First-principles data

Compound  Theory  Result
Σ3(112) boundary in copper with S and O occupying interstitial voids 1 and 2, respectively, and an additional O substituting for Cu at the compressed site  r2SCAN (VASP, on a learned potential's structure, cutoff ev: 450, mesh ang: 32)  segregation energy per defect -0.72 eV
3-fold supercell of the copper Σ3(111) grain boundary containing an open-site vacancy and substitutional sulfur on the compressed site  r2SCAN  segregation energy per defect -0.229 eV; grain boundary excess energy 0.722 J/m^2; volume expansion per unit boundary area 1.43 Å; area-specific resistance (ASR) 1.138 fΩ m²
Σ13(510) boundary in copper decorated with carbon at interstitial void 2  PET-MAD (a learned potential, grain ang: 18, relaxed ang: 13)  segregation energy per defect -0.56 eV; volume expansion per unit boundary area 0.362 Å
ruthenium (10-13) grain boundary co-doped with carbon (interstitial site 1) and oxygen (tight substitutional site)  r2SCAN  segregation energy per defect -0.95 eV; grain boundary excess energy -0.57 J/m^2; volume expansion per unit boundary area 0.916 Å; area-specific resistance (ASR) 0.634 fΩ m²
Mo Σ3(111) CSL boundary with O solute in interstitial void no. 2 (2-fold simulation cell)  PET-MAD (a learned potential)  segregation energy per defect -2.13 eV; grain boundary excess energy 0.81 J/m^2; volume expansion per unit boundary area 0.317 Å
P-doped Σ5(210) GB of Rh with the dopant at interstitial site 1 and the large-volume Rh site vacant  r2SCAN  segregation energy per defect -1.47 eV; volume expansion per unit boundary area 1.63 Å; area-specific resistance (ASR) 0.752 fΩ m²
second variant of the Σ11(332) rhodium grain boundary with carbon in interstice 1, hydrogen in interstice 2, the host atom at the large-volume site replaced by sulfur and the one at the small-volume site by carbon  r2SCAN (our DFT code, on a learned potential's structure, grain ang: 15, mesh ang: 32, relaxed ang: 11)  segregation energy per defect -0.32 eV; grain boundary excess energy 0.88 J/m^2
W Σ3(111) GB with interstitial H at site 1  r2SCAN  segregation energy per defect -1.12 eV; grain boundary excess energy 1.58 J/m^2; volume expansion per unit boundary area 0.385 Å; area-specific resistance (ASR) 1.402 fΩ m²
a Σ3(111) grain boundary in Mo with its tight atom taken out  r2SCAN  segregation energy per defect -3.12 eV; grain boundary excess energy 1.98 J/m^2; volume expansion per unit boundary area 0.307 Å; area-specific resistance (ASR) 0.779 fΩ m²
a Σ3(112) grain boundary in W with C in hole 1  r2SCAN  segregation energy per defect -1.82 eV; grain boundary excess energy -1.53 J/m^2; volume expansion per unit boundary area 0.446 Å
a Σ5(310) grain boundary in Mo with S for its roomy atom  PET-MAD (a learned potential)  segregation energy per defect -2.17 eV; volume expansion per unit boundary area 0.990 Å
Σ11(113) grain boundary in Ir with substitutional S at the loose site  r2SCAN  segregation energy per defect -1.29 eV; grain boundary excess energy -1.08 J/m^2; volume expansion per unit boundary area 1.30 Å
a Σ11(113) grain boundary in Ir with Si for its tight atom  r2SCAN (our DFT code, on a learned potential's structure, mesh ang: 24, spin orbit: True)  segregation energy per defect -0.27 eV
2-fold supercell of the Σ9(221) GB in W with S_W at the tight site  r2SCAN  segregation energy per defect -3.40 eV; grain boundary excess energy 2.10 J/m^2; volume expansion per unit boundary area 0.463 Å; area-specific resistance (ASR) 1.430 fΩ m²
a Σ11(113) grain boundary in Cu with O in hole 1, in a 3-fold cell  r2SCAN  segregation energy per defect -0.732 eV; grain boundary excess energy -0.0123 J/m^2; volume expansion per unit boundary area 0.331 Å; area-specific resistance (ASR) 0.371 fΩ m²
Ru grain boundary on (10-12) with interstitial hole 2 occupied by C  r2SCAN (our DFT code, on a learned potential's structure, mesh ang: 32)  segregation energy per defect -0.88 eV; grain boundary excess energy 0.2 J/m^2
Σ13(510) boundary in tungsten decorated with phosphorus at interstitial void 3  r2SCAN  segregation energy per defect -2.14 eV; grain boundary excess energy 1.13 J/m^2; volume expansion per unit boundary area 0.759 Å
Ru grain boundary on (11-24) with interstitial hole 2 occupied by O  r2SCAN  segregation energy per defect -1.41 eV; volume expansion per unit boundary area 0.529 Å
Σ11(113) CSL boundary in Mo decorated with C in interstice 1 and S in interstice 3 and missing the Mo atom with the most free volume  r2SCAN  segregation energy per defect -1.15 eV; grain boundary excess energy 1.84 J/m^2; volume expansion per unit boundary area 1.09 Å; area-specific resistance (ASR) 1.033 fΩ m²
Σ9(114) copper grain boundary with sulfur in interstice 1 and carbon substituted at the spacious site  r2SCAN  segregation energy per defect -0.15 eV; grain boundary excess energy 0.56 J/m^2; volume expansion per unit boundary area 0.934 Å; area-specific resistance (ASR) 0.813 fΩ m²
a Σ11(113) grain boundary in Co with Si for its tight atom  r2SCAN (VASP, cutoff ev: 450, mesh ang: 32)  segregation energy per defect 0.19 eV
Σ11(113) CSL boundary in Rh with N occupying interstice 1 in a 2-fold enlarged cell  r2SCAN (VASP, on a learned potential's structure, cutoff ev: 450, mesh ang: 32, semicore: True)  segregation energy per defect -0.41 eV
a Σ7(123) grain boundary in Rh with S in hole 1  r2SCAN (VASP, on a learned potential's structure, cutoff ev: 450, mesh ang: 32, semicore: True)  segregation energy per defect -1.73 eV
Σ17(334) Mo grain boundary doped interstitially with C at position 1  PET-MAD (a learned potential)  segregation energy per defect -1.53 eV; volume expansion per unit boundary area 0.277 Å
Ru grain boundary on (11-21) with interstitial hole 1 occupied by S  r2SCAN  segregation energy per defect -0.98 eV; grain boundary excess energy 0.27 J/m^2; volume expansion per unit boundary area 0.751 Å; area-specific resistance (ASR) 0.853 fΩ m²
Ru grain boundary on (21-30) with interstitial hole 1 occupied by N  r2SCAN (VASP, on a learned potential's structure, cutoff ev: 450, mesh ang: 32, semicore: True)  segregation energy per defect -1.87 eV
a Σ3(111) grain boundary in Co with N for its tight atom, in a 4-fold cell  r2SCAN  segregation energy per defect 0.82 eV; grain boundary excess energy 0.76 J/m^2; volume expansion per unit boundary area 0.537 Å; area-specific resistance (ASR) 0.9 fΩ m²
Σ5(310) grain boundary in Mo with C at interstitial site 1, O at interstitial site 2 and substitutional C at the tight site  r2SCAN  segregation energy per defect -1.92 eV; volume expansion per unit boundary area 1.52 Å; area-specific resistance (ASR) 2.179 fΩ m²
a Σ11(113) grain boundary in Rh with Si for its roomy atom  PET-MAD (a learned potential)  segregation energy per defect -0.54 eV; volume expansion per unit boundary area 0.997 Å
a Σ3(111) grain boundary in Ir with P for its roomy atom, in a 3-fold cell  LDA (Quantum ESPRESSO, on a learned potential's structure, mesh ang: 32)  segregation energy per defect -0.2 eV
Σ5(210) GB of Mo (2-fold cell) with O and S co-segregated to interstitial positions 1 and 2, respectively, and the large-volume Mo site vacant  HSE06 (our DFT code, on a learned potential's structure, coarse mesh)  segregation energy per defect -2.31 eV
a Σ19(331) grain boundary in Ir with O in hole 1  r2SCAN (our DFT code, on a learned potential's structure, mesh ang: 24, spin orbit: True)  segregation energy per defect -1.68 eV; grain boundary excess energy -0.21 J/m^2